Calculated properties

HSE06-D3(BJ)//r2SCAN+rVV10 gives the reaction O-[C5H10F3Si]* + MoO2Cl2 → O-MoOCl2(O[C5H10F3Si])* at a full inhibitor layer of (dimethylamino)dimethyl(3,3,3-trifluoropropyl)silane (bound by SiMe2(C2H4CF3)(NMe2) + H* → SiC5H10F3* + C2H7N; 1.8 per nm²) on amorphous Al2O3 surface with an OH density of 7.2 nm⁻² (slab cell with a surface area of 1.11 nm²) (remark: not checked against measurements; one patch of a glass that a learned potential made; the slab has a lower form) an E_TS − E(separated reactants) of 0.66 eV, a reaction barrier from the adsorbed state of 1.16 eV and a reaction energy from the separated reactants to the adsorbed products of -0.78 eV.
rev-vdW-DF2//r2SCAN+rVV10 predicts that the reaction Ru(C5H5)* + H2 → RuH(C5H5)* + H* (with that H on an atom that held the fragment) on amorphous Ta2O5 with 4.7 OH per nm², carrying the product of O-H* + RuCp2 → O-Ru(C5H5)* + CpH (1.27 nm² cell) (remark: not checked against measurements; one patch of a glass that a learned potential made; the slab has a lower form) has an E_TS − E(separated reactants) of 0.79 eV and a reaction energy from the separated reactants to the adsorbed products of 0.00 eV.